Q: What does r2SCAN+rVV10 give for the etch step H2O2(g) → H2O (near the surface, with no covalent bond to it) + O (on the site's neighbour Si and a further Si), with the surface's Si-Si parted (the first reaction of H2O2 near the Si-Si back bond of (*Si)2(*SiH)SiH; biaxially strained by -2%) on Si(100)-(2×1), with one H on each dimer atom (1.14 nm² cell) (remark: its k-points omit Γ, so the gap may be too wide)?
A: The slab valence band maximum (VBM) including surface states, relative to vacuum, before reaction is -5.05 eV and the energy of the lowest unoccupied state of the initial slab, referenced to vacuum is -3.39 eV.

Q: What does r2SCAN+rVV10 give for the etch step (*N)2SiF2 + HF(g) + H2O(g) → (*N)SiF3 + *NH + H2O(g) (HF breaking the Si-N back bond, with H2O as the proton's relay; once the site has reacted with 1 HF) on amorphous Si3N4 with 4.3 NH2 and 4.3 NH per nm² (at the Si that starts bonded to F at 1.59, F at 1.60, N at 1.71 and N at 1.73 Å, whose 1.71 Å bond breaks, 1.16 nm² cell) (remark: one patch of a glass that a learned potential made; one site of one small amorphous model; the surface is metastable, as it has a lower form)?
A: The slab valence band maximum (VBM) including surface states, relative to vacuum, before reaction is -5.00 eV and the energy of the lowest unoccupied state of the initial slab, referenced to vacuum is -1.09 eV.

Q: What does r2SCAN+rVV10 give for the etch step (*Ge)2(*GeH)Si(OH) + HBr(g) → (*Ge)2SiBr(OH) + *GeH2 (HBr breaking the Si-Ge dimer bond) on dimerized Si0.5Ge0.5(100) with OH at the Si end and H at the Ge end of each dimer, on alternating sides of the row (reacting Si: initial d(Si-O) = 1.66 Å, d(Si-Ge) = 2.39, 2.39, 2.46 Å, 2.46 Å bond broken, 1.22 nm² supercell) (remark: its k-points omit Γ, so the gap may be too wide; one random arrangement of the alloy)?
A: The slab valence band maximum (VBM) including surface states, relative to vacuum, before reaction is -4.72 eV, the energy of the lowest unoccupied state of the initial slab, referenced to vacuum is -3.23 eV, the E_HOMO − E_vac of the slab (after the step, any gaseous product desorbed) is -4.92 eV and the vacuum-referenced energy of the slab's lowest unoccupied state after reaction and desorption of any volatile product is -3.40 eV.

Task: estimate the r2SCAN+rVV10 result for the reaction O-TaCl4* + H2O → O-TaCl3(OH)* + HCl (co-reactant's ligand exchange; following O-H* + TaCl5 → O-TaCl4* + HCl; the grafted Ta is bonded to two O of the surface) on hydroxylated HfO2(-111) of the monoclinic phase, with 2.3 terminal and 2.3 bridging OH groups per nm² (computational cell spanning 1.31 nm^2) (remark: the reference surface relaxed to a lower form; the surface rearranged as it relaxed).
Answer: highest occupied orbital energy E_HOMO of the unreacted slab (vacuum level at zero) -7.45 eV, E_LUMO of the slab vs. vacuum (before the step) -4.10 eV, energy of the slab's highest occupied state with respect to vacuum after reaction and desorption of any gaseous byproduct -7.26 eV and E_LUMO − E_vac of the slab after reaction, with any gaseous byproduct removed -3.55 eV

Q: What does r2SCAN+rVV10 give for the reaction O-SnCl3* + H2O → O-SnCl2(OH)* + HCl (co-reactant's ligand exchange; following O-H* + SnCl4 → O-SnCl3* + HCl; the grafted Sn is bonded to one O of the surface) on hydroxylated α-cristobalite SiO2(101) (single silanols, 4.9 OH/nm²) (computational cell spanning 1.63 nm^2)?
A: The highest occupied orbital energy E_HOMO of the unreacted slab (vacuum level at zero) is -8.24 eV, the E_LUMO of the slab vs. vacuum (before the step) is -3.89 eV and the transition-state shift in the cell's outward dipole with respect to the surface before the reaction step is 0.04 e Å.

Task: estimate the r2SCAN+rVV10 result for the etch step (*Ge)2(*GeH)GeH + NF2(g) → (*Ge)2(*GeH)Ge• + NHF2(g) (NF2• taking H) on Ge(100)-(2×1), with one H on each dimer atom (1.28 nm² cell) (remark: its k-points omit Γ, so the gap may be too wide).
Answer: slab valence band maximum (VBM) including surface states, relative to vacuum, before reaction -4.92 eV, energy of the lowest unoccupied state of the initial slab, referenced to vacuum -3.54 eV and E_HOMO − E_vac of the slab (after the step, any gaseous product desorbed) -4.94 eV